First-principles data

Zr₂CN(112̄0) slab (R3̄m), slab thickness = 8.2 Å by GGA-PBEsol -> E_surf 3.19 J/m²
MgGeTi₂O₆ (R3) by DFT-LDA -> me* 2.41 m₀
In₃Al₂GaN₆ (P31m) by rSCAN -> directionally averaged hole effective mass (harmonic mean) 0.434 m₀
Cr₂F₃Cl₃, cobalt incorporated on the chromium sublattice in a sheet, with 25% cobalt by HSE (remark: doubtful) -> electron affinity 6.64 eV
ruthenia (RuO₂) (Pa3̄), (110) facet, slab thickness = 5.1 Å by r²SCAN -> density of states N(E) averaged over approximately EF ± 0.2 eV 0.558 states/eV per atom
high-temperature clinoenstatite (magnesium metasilicate) (C2/c), (001) facet, slab thickness = 9.8 Å by HSE06@PBE -> theoretical band gap Eg 4.88 eV; vs experiment: bulk MgSiO3 (enstatite, Pbca): band gap = 8.8 eV (300 K, normal-incidence specular reflectance)
ordered Na₀.₅Li₀.₅Ag₃ (C2/m), neutral missing sodium atom, 32 atoms per supercell by GGA-PBE -> density of states N(E) averaged over approximately EF ± 0.4 eV 0.269 states/eV per atom
Hf2S3Se (P3m1), P substituting for S (site 3 of 3), 1 in 12 by r2SCAN+D3(BJ) -> a 3.660 Å, unit-cell parameter c 11.81 Å, mean dopant–neighbour distance over the 3 closest atoms 2.534 Å, change in average atomic volume -1.050 %
chalcopyrite MgSnAs2 (I-42d), neutral As interstitial, 32-atom cell by HSE -> max. atomic spin moment ms 0.140 Bohr magnetons
GeSi3 (R3), neutral Ge interstitial, 24-atom cell, Si-rich by r²SCAN (remark: doubtful: it includes the strain energy of another functional's geometry) -> energy of formation 3.58 eV
TaTi₃Si₃Ge (Pmm2), indium incorporated on the germanium sublattice, substitution level 1/4 by r²SCAN -> density of states N(E) averaged over approximately EF ± 0.4 eV 0.538 states/eV per atom
B1 silver monochloride(001) slab, slab thickness = 16.8 Å by HSE06@PBE -> theoretical band gap Eg 2.49 eV; vs experiment: bulk AgCl (Fm-3m): band gap = 3.2 eV (indirect)
ordered Si₀.₅Ge₀.₅O₂ (C222₁) by r²SCAN -> polycrystalline shear modulus in the Voigt-Reuss-Hill approximation 32.72 GPa, VRH Young's modulus 62.71 GPa, mixing enthalpy with respect to P41212 SiO₂ and P41212 GeO₂ 11.68 meV per atom
FePb2TaO6 (Fm-3m) by GGA-PBE -> volume per atom 13.2 A^3/atom
Ni2ZnGa, (110) film, about 8 Å thick by GGA-PBEsol -> a 4.041 Å, length of lattice vector b 5.724 Å, mean nearest-neighbor separation 2.420 Å, z_max − z_min of the atomic positions 6.483 Å
InGaBAs₃(112̄0) slab (P3m1), slab thickness = 3.9 Å by DFT-LDA -> VBM depth below vacuum 5.43 eV
LaBiO₂I₂, arsenic incorporated on the bismuth sublattice in a sheet, substitution level 1/4 by PBE+rVV10L (remark: doubtful) -> electron affinity 4.24 eV
PbGe3Te4 (Cm) by GGA-PBEsol -> volume per atom 27.7 A^3/atom
ordered Ga₀.₇₅Al₀.₂₅As(010) slab (Cm), slab thickness = 6.1 Å by GGA-PBE -> E_surf 0.56 J/m²
β-trisilicon tetranitride(0001) slab, slab thickness = 7.3 Å by SevenNet-l3i5+D3(BJ) (machine-learned potential) -> E_surf 3.11 J/m²; vs experiment: Si3N4 (phase not stated): mean surface energy = 1.8 J/m² (powder, clean, not oxidised)
Si4GeCSn2 (Cm) by PET-OMAD-S (machine-learned potential) -> heat of formation 0.25 eV per atom
Fe₅Co₂(110) slab (C2/m), slab thickness = 11.5 Å by GGA-PBEsol -> mean nearest-neighbor separation 2.386 Å, extent of the slab's atomic coordinates along the surface normal 10.81 Å, smallest interatomic separation 2.339 Å
ordered HgTe₀.₂₅Se₀.₇₅ (P4̄3m) by DFT-LDA -> volume per atom 29.6 A^3/atom
D03 Fe₃Co by GGA-PBE -> max. atomic spin moment ms 2.641 Bohr magnetons
MoSTe (P3m1), Bi substituting for S (site 2 of 4), 8.33% Bi by DFT-LDA -> density of states N(E) averaged over approximately EF ± 0.4 eV 0.237 states/eV per atom
SnS2, neutral S-on-Sn antisite in a sheet, 36-atom cell by r²SCAN -> VBM depth below vacuum 6.88 eV
ordered AlP₀.₆Sb₀.₄ (C2) by MACE-MPA-0 (machine-learned potential) -> polycrystalline shear modulus in the Voigt-Reuss-Hill approximation 37.20 GPa, VRH Young's modulus 96.15 GPa, highest zone-center phonon frequency of the computed cell 391.0 1/cm
Sc₂GaAlO₆ (R3), tin incorporated on the gallium sublattice, substitution level 1/4 by GGA-PBEsol -> total spin moment ms of the cell 1 Bohr magnetons, max. atomic spin moment ms 0.146 Bohr magnetons
ordered Si₁.₅Ge₁.₅N₄ (C2) by GGA-PBEsol -> heat of formation -0.62 eV per atom
Ni₄AuCuSn₂ (R3̄m), neutral gold antisite on the nickel site (next to 1 Au, 3 Cu, 6 Ni and 4 Sn), 32-atom host supercell, chemical potentials taken from the elemental phases by r²SCAN -> energy of formation 0.74 eV
ordered Mo₀.₂₅W₀.₇₅S₂ (Imm2), neutral missing tungsten atom (site 1 of 2), 24 atoms per supercell by r2SCAN+D3(BJ)-ATM -> total spin moment ms of the cell 1.968 Bohr magnetons, max. atomic spin moment ms 0.260 Bohr magnetons
CsCl-type cobalt monoaluminide by DFT-LDA (remark: doubtful) -> density of states N(E) averaged over approximately EF ± 0.4 eV 0.471 states/eV per atom